First-principles data

A Ti–O defect pair (Ti$_{\mathrm{Zr}}$–O$_{\mathrm{i}}$) in monoclinic ZrO$_2$ (charge -1, spin 1/2, about C1 symmetry, nucleus: Ti with 7 O at 1.84 to 2.61 Å, part of the defect, 3.64 Å from the atom with the most spin) was studied in r2SCAN on HSE06 geometries (remark: transition-metal guests' couplings missed their lab check; this charge is never the stable one; in a test radical the isotropic part was over 25% off the all-electron value), where its isotropic ⁴⁷Ti hyperfine coupling a equals -0.17 MHz and its axial ⁴⁷Ti hyperfine coupling b (A∥ = a + 2b) equals -0.07 MHz. Within DD-PBE0 on HSE06 geometries, Ti replacing B in cubic BN [F$\bar{4}$3m, #216] (charge -1, spin 1, about Td symmetry, nucleus: Ti with 4 N at 1.89 Å, part of the defect and with the most spin) (remark: transition-metal guests' couplings missed their lab check; much of the isotropic part may be the PAW potential's error; the orbital term is left out, and may be large) is found to have an isotropic ⁴⁷Ti hyperfine coupling a of 30.5 MHz. A Ga–vacancy defect pair (Ga$_{\mathrm{Ti}}$–Vac$_{\mathrm{O}}$) in rutile TiO$_2$ (charge +2, spin 1/2, about C1 symmetry, nucleus: Ti with 6 O at 1.80 to 2.18 Å, 2.18 Å from the atom with the most spin) was studied in r2SCAN on HSE06 geometries (remark: in a test radical the isotropic part was over 25% off the all-electron value), where its isotropic ⁴⁷Ti hyperfine coupling a equals 3.52 MHz and its axial ⁴⁷Ti hyperfine coupling b (A∥ = a + 2b) equals 0.22 MHz. Within PBEsol on HSE06 geometries, a Ti–H defect pair (Ti$_{\mathrm{Hf}}$–H$_{\mathrm{i}}$) in ordered Hf$_{0.5}$Zr$_{0.5}$O$_2$ [Pc, #7] (polar orthorhombic phase, Hf and Zr in alternate (001) planes, charge 0, spin 1/2, about C1 symmetry, nucleus: Ti with 7 O at 2.08 to 2.36 Å and 1 H at 2.30 Å, part of the defect and with the most spin) (remark: transition-metal guests' couplings missed their lab check; much of the isotropic part may be the PAW potential's error; the orbital term is left out, and may be large) is found to have an isotropic ⁴⁷Ti hyperfine coupling a of 34.1 MHz.